First-principles data

| Formula | Space group | Method | Remark | Magnetization M [Bohr magnetons per atom] |
|---|---|---|---|---|
| monoclinic ZrCuRbS$_3$ | P2$_1$/m, #11 | r2SCAN+rVV10 | - | 0.00 |
| K3(CO3)F | R-3c | DFT (r2SCAN) | - | 0.00 |
| NaSbO3 | Fd-3m | DFT-PBE | - | 0.00 |
| LaRhSb | Pnma | DFT (r2SCAN) | - | 0.00 |
| K2SnBi | Pbcm | DFT (r2SCAN) | - | 0.00 |
| hexagonal GaInMg$_2$O$_5$ | P6$_3$mc, #186 | DFT (r2SCAN) | - | 0.00 |
| orthorhombic HfScSi | Pnma, #62 | DFT-PBE | - | 0.00 |
| orthorhombic CuCoMgGd$_6$ | Immm, #71 | DFT (r2SCAN) | - | 5.16 |
| monoclinic SbICl$_2$F$_6$ | P2/c, #13 | r2SCAN+D4 | - | 0.00 |
| monoclinic Ti$_2$CrO$_5$ | Cc, #9 | r2SCAN+U | - | 0.00 |
| cubic TcRb$_2$I$_6$ | Fm$\bar{3}$m, #225 | DFT (r2SCAN) | - | 0.00 |
| orthorhombic CuRb$_2$F$_4$ | Cmce, #64 | DFT-PBE | - | 0.14 |
| orthorhombic Au$_3$Ho | Pmmn, #59 | DFT-PBE | 4f moments left out | 0.00 |
| monoclinic VFe$_2$NiO$_6$ | Pc, #7 | DFT (r2SCAN) | - | 0.00 |
| monoclinic WFeLiO$_4$Cl | P2$_1$/m, #11 | r2SCAN+U | - | 0.00 |
| SrTi2O5 | Pmmn | DFT (r2SCAN) | - | 0.00 |